DFT results

HSEsol run on CaPd2InGa(100) surface (P4/nmm), 4.3 Å film finished: electronic density of states near the Fermi level (within about 0.2 eV) = 0.408 states/eV per atom
optB86b-vdW run on WMo3Se7Te (P3m1), Bi substituting for W (Bi_W), 1 in 4 (remark: doubtful: it includes the strain energy of another functional's geometry) finished: energy of substitution = 4.8 eV
BEEF-vdW run on InGaAl2Sb4 (I-4), Pb substituting for In (Pb_In), 1 in 5 (remark: doubtful: it includes the strain energy of another functional's geometry) finished: energy of substitution = 0.9 eV
LDA run on SrLaIr4Ge4 (P4/mmm), neutral antisite Ir on the Ge sublattice (Ir_Ge) (site 1 of 2), 30-atom cell finished: electronic density of states near the Fermi level (within about 0.4 eV) = 0.406 states/eV per atom
r2SCAN run on Au3Ag2Zn2(001) surface (C2/m), 18.9 Å film finished: electronic density of states near the Fermi level (within about 0.2 eV) = 0.298 states/eV per atom
MACE-MPA-0 (machine-learned potential) run on YScAsTe (Cm) finished: polycrystalline transverse sound velocity = 2.750 km/s, elastic-constant Debye temperature TD = 310.3 K
PBEsol run on Ta6NbMo (Cmmm) finished: electronic density of states near the Fermi level (within about 0.4 eV) = 1.228 states/eV per atom
DSH run on CaV2O5 (Pmmn) finished: computed E_gap (HOMO-LUMO) = 4.889 eV, maximum local spin moment = 0.747 μ_B
HSE06 run on Ga3AlP3As (Pmm2), Si substituting for Ga (Si_Ga) (site 3 of 3), 1 in 12 finished: computed largest energy gap near the Fermi level = 1.958 eV, computed E_gap (HOMO-LUMO) = 0.000 eV
optPBE-vdW run on Ba4Sn3O10 (I4/mmm), In substituting for Sn (In_Sn) (site 1 of 2), 1 in 6 finished: computed largest energy gap near the Fermi level = 1.905 eV, computed E_gap (HOMO-LUMO) = 0.000 eV
HSE06 run on TiTa2Nb2C4 (Cm) (remark: doubtful: it includes the strain energy of another functional's geometry) finished: E_form = -0.8 eV/atom
PBEsol run on LaCoPdSb2 (Cmme) finished: electronic density of states near the Fermi level (within about 0.4 eV) = 0.510 states/eV per atom
PBEsol run on NiGeO3(0001) surface (R-3), 4.5 Å film finished: valence band maximum below the vacuum level = 5.4 eV
r2SCAN run on LaGaSe2(010) surface (Pmc21), 11.6 Å film finished: electron affinity = 2.7 eV
HSE06 run on Ni2Al5(001) surface (C2/c), 6.6 Å film finished: computed E_gap = 0.0 eV
LDA run on CsLuTe2(11-20) surface (R-3m), 8.8 Å film finished: valence band maximum below the vacuum level = 4.4 eV
BEEF-vdW run on V2Mo, thin (110)-oriented layer, about 11 Å thick, with Nb for the outermost V finished: electron work function = 4.8 eV
r2SCAN+SOC run on Y5Au2Sb (I4/mcm), Li substituting for Au (Li_Au), 1 in 8 finished: electronic density of states near the Fermi level (within about 0.4 eV) = 0.784 states/eV per atom
r2SCAN run on Co4Ga3Ge (P4/mmm) (remark: doubtful) finished: volume per atom = 12 A^3/atom
HISS run on Zr3Co4Ge2Si2 (Immm), neutral Si vacancy (V_Si), 33-atom cell finished: electronic density of states near the Fermi level (within about 0.4 eV) = 0.372 states/eV per atom
r2SCAN run on LiAgHgBr4 (I-4) finished: elastic-constant Debye temperature TD = 97.21 K
SCAN+rVV10 run on Al2C (P63/mmc), neutral antisite Al on the C sublattice (Al_C), 54-atom cell, C-rich (remark: doubtful: it includes the strain energy of another functional's geometry) finished: formation energy E_f = 6.2 eV
HSE06 run on BaRh6Ge4 (P-6m2) finished: electronic density of states near the Fermi level (within about 0.4 eV) = 0.291 states/eV per atom
PBEsol run on L12 TmAl3(111) surface, 4.8 Å film (remark: doubtful) finished: net magnetization = 0.3 μB per atom
PBEsol run on Ba2Pt6GaAs (R-3m), neutral interstitial Ga (Ga_i), 30-atom cell finished: electronic density of states near the Fermi level (within about 0.4 eV) = 0.398 states/eV per atom
LDA run on CuPS (Pnma), C substituting for P (C_P), 1 in 8 finished: electronic density of states near the Fermi level (within about 0.4 eV) = 0.223 states/eV per atom
HSE06 run on Mg5BeS3Te3 (Cm) finished: median optical transition energy E_med = 6.489 eV
r2SCAN run on Ti4Ir3 (P-1) finished: a = 5.369 Å, lattice constant b = 6.811 Å, length of lattice vector c = 6.873 Å, mass per unit volume = 12.20 g/cm^3, mean nearest-neighbour distance = 2.636 Å, shortest interatomic contact = 2.596 Å
HSE06+D3(BJ) run on Ta2BSe2 (R-3m) finished: computed E_gap = 0.0 eV
r2SCAN+D3(BJ)-ATM run on GeBiTe3 (P-31m), two-dimensional structure, 1 layer finished: valence band maximum below the vacuum level = 5.5 eV
SCAN+rVV10 run on Mg3ZnO4 (C2/m), neutral Zn vacancy (V_Zn), 32-atom cell finished: total spin moment ms of the cell = 2 μ_B, maximum local spin moment = 0.272 μ_B
optPBE-vdW run on Ru2CuZn9 (P4/mmm) finished: electronic density of states near the Fermi level (within about 0.4 eV) = 0.406 states/eV per atom